Computed values

DFT-HSE06 run on HfZrO4 (space group Pc), F on O's site next to La on Hf's site, an ordered alloy finished: binding energy (positive if they attract) (F_O(+1) + La_Hf(0) → F_O–La_Hf(+1)) = 0.19 eV, binding energy (positive if they attract) (F_O(+1) + La_Hf(-1) → F_O–La_Hf(0)) = 0.34 eV, binding energy (positive if they attract) (F_O(0) + La_Hf(-1) → F_O–La_Hf(-1)) = 0.34 eV, binding energy (positive if they attract) (F_O(-1) + La_Hf(-1) → F_O–La_Hf(-2)) = 0.40 eV
PBE0 run on tetragonal rutile SnO₂, Al–F defect pair (Al_Sn–F_O) finished: binding energy (positive if they attract) (Al_Sn(0) + F_O(+1) → Al_Sn–F_O(+1)) = 0.42 eV, binding energy (positive if they attract) (Al_Sn(-1) + F_O(+1) → Al_Sn–F_O(0)) = 0.80 eV
DFT-r2SCAN run on C (space group Fd-3m), As–Sn defect pair (As_C–Sn_C) (remark: As_C–Sn_C(+1) may not be converged) finished: binding energy (positive if they attract) (As_C(+1) + Sn_C(0) → As_C–Sn_C(+1)) = -2.92 eV
PBE0 run on α-Al2O3 (space group R-3c), C on O's site next to interstitial Cu (remark: a level of C_O–Cu_i may be missing) finished: binding energy (positive if they attract) (C_O(0) + Cu_i(+1) → C_O–Cu_i(+1)) = 1.74 eV, binding energy (positive if they attract) (C_O(-1) + Cu_i(+1) → C_O–Cu_i(0)) = 1.92 eV, binding energy (positive if they attract) (C_O(-2) + Cu_i(+1) → C_O–Cu_i(-1)) = 2.32 eV
DFT-HSE06 run on hexagonal La2O3 (space group P-3m1), N on O's site next to N on O's site (remark: a level of N_O–N_O may be missing) finished: binding energy (positive if they attract) (Fermi level at mid-gap) = 1.29 eV, binding energy (positive if they attract) (Fermi level at the conduction band's bottom) = -0.14 eV, binding energy (positive if they attract) (between neutral defects) = 0.98 eV
DFT-HSE06 run on zincblende Si₀.₅Ge₀.₅, P–F defect pair (P_Si–Fᵢ), an ordered alloy (remark: P_Si–F_i(+2) can rearrange into a lower defect; P_Si(+1) can rearrange into a lower defect; F_i(+1) can rearrange into a lower defect; F_i can rearrange into a lower defect) finished: binding energy (positive if they attract) (Fermi level at the valence band's top) = -0.28 eV
DFT-HSE06 run on β-Ga₂O₃ (space group C2/m), Mg–Mg defect pair (Mg_Ga–Mg_Ga) finished: binding energy (positive if they attract) (Fermi level at the host's own trapped hole's level) = -0.09 eV, binding energy (positive if they attract) (Fermi level at mid-gap) = -0.46 eV, binding energy (positive if they attract) (Fermi level at the conduction band's bottom) = -0.46 eV, binding energy (positive if they attract) (between neutral defects) = -0.02 eV
PBE0 run on wurtzite ZnO (space group P6₃mc), Ag–Zn defect pair (Ag_Zn–Znᵢ) finished: binding energy (positive if they attract) (Ag_Zn(-1) + Zn_i(+2) → Ag_Zn–Zn_i(+1)) = 2.04 eV